Simulation summary

Ni monomer at a close-packed step on V(110) by transition-state theory on r2SCAN+rVV10 with PBEsol's prefactor (remark: this method missed its lab check on barriers; the adatom is metastable, as it's lower once it enters or rearranges the surface; the prefactor is assumed, and may be tenfold off) → rate per path of descending the step by exchange (25 °C) 1.5e+07 s⁻¹, rate per path of descending the step by exchange (100 °C) 1.6e+08 s⁻¹, rate per path of descending the step by exchange (250 °C) 2.4e+09 s⁻¹, rate per path of descending the step by exchange (400 °C) 1.1e+10 s⁻¹
surface reaction C2H4* + O* ⟶ CH2CH* + OH* on the Rh(100) slab by harmonic transition-state theory on optB88-vdW//rev-vdW-DF2 (remark: the same calculation in rev-vdW-DF2 missed its lab check on barriers) → log10 of the forward rate constant in s⁻¹ (200 °C, per site at unit coverages) 1.0, log10 of the forward rate constant in s⁻¹ (300 °C, per site at unit coverages) 2.9, log10 of the forward rate constant in s⁻¹ (400 °C, per site at unit coverages) 4.2, log10 of the backward rate constant in s⁻¹ (300 °C, per site at unit coverages) 2.2
sphalerite-type ZnO with Li and Ga occupying 25% and 25% of the cation sublattice, respectively, stress-free, one quasi-random Zn24Li12Ga12O48 cell by HSE06 on r2SCAN+rVV10 geometries (remark: this method missed its lab check) → calculated band gap (counting any defect levels) 2.4 eV
Pca2₁ ZrO2 with 6.25% Sc on cation sites and 3.12% H on anion sites, stress-free, one quasi-random Zr30Sc2O62H2 cell, single domain, axis 1 the long one and 3 along the polarization as counted from fluorite by r2SCAN (remark: not checked against measurements) → piezoelectric constant e33 -1.29 C/m², piezoelectric constant e31 -1.77 C/m², piezoelectric constant e32 -1.78 C/m², piezoelectric constant e15 -0.29 C/m², piezoelectric constant e24 0.64 C/m²
(2×1)-reconstructed Ge(100) surface with each dimer capped by one OH and one H and all OH on the same side of the row, loss peak (mostly the O-H stretch of OH bonded to Ge) in the infrared difference spectrum (after less before, reacting groups only, field normal to the surface, 20 cm-1 line width) of the step O-H* + Hf(NEtMe)4 → O-Hf(NEtMe)3* + HNEtMe, 1.3 nm² cell by r2SCAN+rVV10 (remark: not checked against measurements; the product may have lower forms) → infrared intensity lost (per cell, as that of one line of the same height) 47 km/mol
a free-standing (001) film of 6 cation layers cut from polar orthorhombic (Pca21) ZrO2, polar axis c, at -1.5% biaxial strain, with 1 × (OH⁻ added on the positive face and H⁺ added on the negative face) per 26 Å² cell by HSE06 on r2SCAN+rVV10 geometries (remark: not checked against measurements; rough, as the bare film leaves this phase) → energy change from the bare film (per pair of charges put on the faces, taking up H2O, negative if favorable) -0.123 eV
intermediate in the gas-phase ligand-exchange reaction TaI5 + TiCl4 → TaClI4 + TiCl3I, singlet, with both the old and the new bonds by r2SCAN-D4//ωB97X-D3(BJ) (remark: not checked against measurements) → enthalpy at 298 K relative to the separated reactants -8.8 kJ/mol
monoclinic HfO2 [P2_1/c, monoclinic], F_O–Nb_Hf, in its lowest form at each charge by HSE06 (remark: the supercell may bias an open shell's anisotropy; not checked against measurements) → change in formation energy at a hydrostatic volume change of -1.5% (charge +1, Fermi level at the valence band top) -31 meV, change in formation energy at a hydrostatic volume change of +1.5% (charge +1, Fermi level at the valence band top) 18 meV, change in formation energy at -2% biaxial strain in the (001) plane (charge +1, Fermi level at the valence band top) -124 meV, change in formation energy at +2% biaxial strain in the (001) plane (charge +1, Fermi level at the valence band top) 36 meV, change in formation energy at -1% strain under uniaxial stress along [100] (charge +1, Fermi level at the valence band top) -29 meV, change in formation energy at +1% strain under uniaxial stress along [100] (charge +1, Fermi level at the valence band top) 25 meV
the gas-phase abstraction Ru(EtCp)2 + F → Ru(cyclo[C(CH2CH2)CHCHCHCH])(EtCp) + HF by collision theory for hard spheres 5 Å across (remark: not checked against measurements; no saddle was found, and the real rate may be far lower) → log10 of an upper bound on the rate constant in cm³ molecule⁻¹ s⁻¹ (100 °C, high-pressure limit) -9.3, log10 of an upper bound on the rate constant in cm³ molecule⁻¹ s⁻¹ (200 °C, high-pressure limit) -9.2, log10 of an upper bound on the rate constant in cm³ molecule⁻¹ s⁻¹ (300 °C, high-pressure limit) -9.2, log10 of an upper bound on the rate constant in cm³ molecule⁻¹ s⁻¹ (400 °C, high-pressure limit) -9.2
GaN, Au_Ga, charge -1, spin 1/2, about C3v symmetry, nucleus: Ga with 4 N at 1.92 to 1.96 Å, 3.21 Å from the atom with the most spin, mean of 3 alike by HSE06 (remark: the isotropic part lacks core polarization) → principal ⁶⁹Ga hyperfine value (smallest in size) -43.6 MHz, principal ⁶⁹Ga hyperfine value (middle in size) -46.3 MHz, principal ⁶⁹Ga hyperfine value (largest in size) -46.9 MHz
a bilayer of MoSiGeN4 (N-Ge-N-Mo-N-Si-N from the bottom) on MoSiGeN4 (N-Si-N-Mo-N-Ge-N from the bottom) in AbBcBbA BcCaCcB stacking, sites lettered from the bottom, anions in capitals by optB86b-vdW (remark: not checked against measurements) → valence band maximum relative to the vacuum above -5.207 eV, conduction band minimum relative to the vacuum above -4.014 eV
near-interface Ga vacancy in a pseudomorphic Al0.5Ga0.5N/GaN(0001) heterostructure, 3.6 Å into the GaN from interface 1, the Ga face, (0001), of GaN against Al0.5Ga0.5N, at a site bonded to 4 N by HSE06 (remark: one site in one model; this method missed its lab check) → isotropic N-14 hyperfine coupling of the atom with the most spin (charge state 0) 12.2 MHz
amorphous In-Ga-Zn oxide (In:Ga:Zn = 1:1:2), O atom (bonded to 4 Zn; 3.57 Å from the defect) at an O vacancy with one H 4.3 Å away (charge -1; as H on metal; the missing O was bonded to 2 In and 2 Zn; the metals nearest to the vacant site are In at 1.7 Å, Zn at 1.9 Å, Zn at 2.0 Å, Zn at 2.6 Å and Zn at 3.3 Å) by r2SCAN (remark: such values missed their lab check; a learned potential made the glass; it may ionize in a larger cell; metals trap two of the electrons, and in HSE06 such forms are almost never as stable as charge +1; includes a lasting rearrangement of the glass) → quadrupole coupling C_Q of ¹⁷O 3.59 MHz, field-gradient asymmetry η 0.39
reaction Co(CH2CHCH2)(CO)3(g) + 1/2 CH3OH(g) → Co(s) + 3/2 CH2CCH2(g) + 3/2 CO2(g) + 1/2 HCHO(g) by optB88-vdW//rev-vdW-DF2 (remark: this method missed its lab check, putting depositions too far uphill) → electronic reaction energy 1.60 eV, reaction free energy with each gas at 1 bar (200 °C) 0.17 eV, reaction free energy with each gas at 1 bar (300 °C) -0.09 eV, reaction free energy with each gas at 1 bar (400 °C) -0.34 eV
bilayer of BiTeCl (Te-Bi-Cl from the bottom) midway between AbC AbC and AbC BcA stacking, sites lettered from the bottom, anions in capitals by rev-vdW-DF2 (remark: not checked against measurements; sensitive to the choice of valence shells) → energy relative to AbC AbC stacking 24.62 meV per unit cell, interlayer spacing between the facing atomic planes 3.156 Å
interstitial F at the Σ5 (310)[001] symmetric tilt grain boundary in θ-CuAl2, 1.1 solute atoms per nm² by r2SCAN (remark: not checked against measurements; may include another fault beside the boundary) → segregation energy from the same sort of site in bulk CuAl2 (negative if bound) (most stable site) -0.11 eV
free-standing 2H-MoTe2 ML with W at one Mo site and an H atom adsorbed beside it by HSE06 (remark: the same atoms are lower as another defect; such sites, shapes and spins missed their lab check) → net spin moment (charge 0) 1 μB, distance from the W atom to its nearest neighbour, Te (charge 0) 2.71 Å, Bader charge of the W atom (charge 0) 0.73 e, distance from the H atom to its nearest neighbour, Mo (charge 0) 1.72 Å, height of the H atom above the sheet's outer atomic plane (charge 0) 0.03 Å, Bader charge of the H atom (charge 0) -0.22 e
amorphous In-Ga-Zn oxide (In:Ga:Zn = 1:4:1), Ga atom (bonded to 4 O; 3.92 Å from the defect) at interstitial H (charge -1; as a hydroxyl; nearest metals Ga at 2.4 Å, In at 2.7 Å, Ga at 3.0 Å, Ga at 3.3 Å and Ga at 3.4 Å) by r2SCAN (remark: not checked against measurements; a learned potential made the glass; metals trap two of the electrons, and in HSE06 such forms are almost never as stable as charge +1; includes a lasting rearrangement of the glass; without the cell's charged background, about 0.2 eV higher per unit of positive charge; with the core hole its sign may differ) → initial-state Ga 1s binding-energy shift (relative to its element's mean in the defect-free film) -0.24 eV, initial-state Ga 1s binding-energy shift (relative to the same atom without the defect) 0.07 eV
the reaction W(CH3)6* + H* → W(CH3)5* + CH4* on W(110) by harmonic transition-state theory on rev-vdW-DF2 (remark: this method missed its lab check on barriers; the path may rise further; a lower path, on which other bonds change too, may exist; only an estimate, as no saddle converged; further bonds break past the saddle) → log10 of the forward rate constant in s⁻¹ (200 °C, per site at unit coverages) 9.3, log10 of the forward rate constant in s⁻¹ (300 °C, per site at unit coverages) 9.8, log10 of the forward rate constant in s⁻¹ (400 °C, per site at unit coverages) 10.2, log10 of the backward rate constant in s⁻¹ (300 °C, per site at unit coverages) -20.8
polar orthorhombic (Pca2_1) Hf0.5Zr0.5O2, Mg on 3.12% of cation sites, compensating O vacancies on 1.56% of O sites, uncompensated O vacancies on 1.56% of O sites, stress-free, one quasi-random Zr16Hf15MgO62 cell, uniform polarization reversal with oxygen crossing the cation planes, through Pbcm by r2SCAN+rVV10 (remark: not checked against measurements) → switching barrier 141.8 meV per formula unit, energy of the reversed state relative to the start, with the dopants left in place 7.5 meV per formula unit, spontaneous polarization (half the charge switched along c) 66.5 μC/cm²
hexagonal La2O3, Hf_La, charge +1, on the O site with 4 La at 2.37 to 2.45 Å by r2SCAN → Bader charge of O (one atom 1.6 Å from the defect's centre) -1.35 e, Bader charge of O (mean over 3 atoms 2.2 Å from the defect's centre) -1.37 e, Bader charge of La (mean over 3 atoms 2.6 Å from the defect's centre) 2.09 e, Bader charge of O (mean over 6 atoms 3.8 Å from the defect's centre) -1.41 e, Bader charge of La (mean over 2 atoms 4.2 Å from the defect's centre) 2.09 e, Bader charge of La (mean over 4 atoms 4.3 Å from the defect's centre) 2.09 e
bare GaAs(110), reaction Ti(NMe2)4 → Ti(NMe2)3* + NMe2* (dissociative adsorption), 1.35 nm² cell by r2SCAN+rVV10 (remark: the saddle covers only a later part of the step; the saddle may be that of another motion) → Ti-As distance at the transition state (a bond that the reaction forms) 2.65 Å, N-Ga distance at the transition state (a bond that the reaction forms) 1.90 Å, Ti-N distance at the transition state (a bond that the reaction breaks) 3.21 Å, lower bound on the transition state's imaginary frequency 42 cm-1
H/Si(110) at a coverage of one H on every top-layer Si atom, etch step (*Si)(*SiH)2Si• + BCl3(g) → (*Si)(*SiH)2SiCl + BCl2(g) (the dangling bond taking Cl from BCl3), 1.25 nm² cell by r2SCAN+rVV10 (remark: its k-points omit Γ, so the gap may be too wide) → highest occupied level of the slab (before the step, relative to vacuum) -5.07 eV, lowest unoccupied level of the slab (before the step, relative to vacuum) -3.86 eV, highest occupied level of the slab (after the step, with any gaseous product gone, relative to vacuum) -5.47 eV
the aqueous oxidation of the Si-Ge bond of SiH2(GeH3)-GeH3 (a cluster model of SiGe) by H2O2, 6 further explicit waters, etchant at 1 mol/L, multistep oxidation by ωB97M-V/SMD//B3LYP-D4 (remark: this method missed its lab check; in ωB97M-V/SMD it lies below a neighboring minimum, so is no barrier from that side) → Gibbs energy of the first transition state relative to the separated reactants (Si-O forms and H transfer, 25 °C) 89.5 kJ/mol
bare Ti(0001) slab, O atom (in O2Ru; bonded to Ru, and to 3 Ti of the surface; one of 2 alike) of reacted RuO4 (split into ORu (on Ti) and 3 × O (on Ti)), coverage 0.84 per nm² by PBEsol ΔSCF on r2SCAN+rVV10 geometries (remark: its lab check passed, but had no case like this; other products may be lower) → core-level O 1s binding energy (from the Fermi level, calibrated to one measured line) 531.00 eV
Dy2O3 [Ia-3, cubic], Li_Dy, on the 8a site with 6 O neighbours at a mean 2.28 Å, in the growth that favours it most, with chemical potentials relative to the elements of -2.46 eV for Li and -7.83 eV for Dy by r2SCAN with HSE06 band edges (remark: the guest's 4f shell is frozen; not checked against measurements) → formation energy with Fermi level at valence band top (charge +3) 2.27 eV, formation energy with Fermi level at valence band top (charge +2) 2.08 eV, formation energy with Fermi level at valence band top (charge +1) 3.01 eV, formation energy with Fermi level at valence band top (charge -2) 6.57 eV, formation energy with Fermi level in mid gap 1.11 eV
layered hexagonal (held flat) AlN with In on 4.17% of the cation sites and Lu on 4.17% of the cation sites, stress-free, one quasi-random Al44In2Lu2N48 cell by HSE06 on r2SCAN+rVV10 geometries (remark: this method missed its lab check) → calculated band gap (counting any defect levels) 4.1 eV
W substituting for Ni at the coincidence interface of NiAl(110) with bcc Ta(110), one solute atom per 0.70 nm², matched at 2:3 surface cells, rotated by 0°, Ta strained by 0.1% and 0.1% by PBEsol (remark: the same calculation in r2SCAN missed its lab check; an idealized interface, with no sites tried inside the Ta; the conductor would break within itself first) → Rice-Wang change in the work of separation per solute atom (negative if embrittling) (solute on the NiAl fracture surface) 0.85 eV
Au [Fm-3m, cubic], unsupported 0.71-nm-thick nanosheet with (111) faces, made, 3 atomic layers, with 6.8 N atoms/nm² adsorbed in an ordered layer on the top face, 300 K, current along [10-1] by PBEsol + non-self-consistent spin-orbit coupling on rescaled r2SCAN geometries (remark: not checked against measurements) → ballistic conductance per width 4.79 G₀/nm, ballistic conductance per cross-sectional area 0.525 ×10¹⁵ S/m², ratio to the bulk's ballistic conductance per area 0.573, ratio to the bulk's conductivity (at the same constant relaxation time) 0.338, ratio to the clean film's ballistic conductance (along the same crystal direction) 0.524
Ag at the Rh/β-Si3N4 coincidence phase boundary, (111) plane of Rh against (0001) plane of β-Si3N4, substituting on the most open Rh site, one solute atom per 1.56 nm², matched at 25:3 surface cells, rotated by 30°, Si3N4 strained by 2% and 2% by r2SCAN (remark: not checked against measurements; an idealized interface, with no sites tried inside the Si3N4) → segregation energy from a substitutional site in bulk Rh (negative if bound) -1.00 eV
bulk solid phase of SrF2 [Fm-3m], etch reaction SrF2(s) + 2 CH3COOH(g) → Sr(CH3COO)2(g) + 2 HF(g) by rev-vdW-DF2//r2SCAN+rVV10 (remark: only r2SCAN+rVV10 has a lab check's verdict) → overall reaction energy per atom removed 3.59 eV
InN (000-1) surface, 2×2, In adatoms, otherwise adsorbate-free, reaction Ga(C2H5)3(g) → Ga(C2H5)2* + C2H5* (dissociative adsorption; Ga(C2H5)2 goes to the N rest atom and C2H5 to the In adatom) at an adatom and the nearest rest atom (bare In and bare N), 1.30 nm² cell by rev-vdW-DF2//r2SCAN+rVV10 (remark: r2SCAN+rVV10 missed its lab check on barriers; a barrierless path may exist; a lower path may exist) → activation barrier (from the adsorbed state) 0.03 eV, transition-state energy (relative to the separated reactants) -1.97 eV, reverse barrier 1.02 eV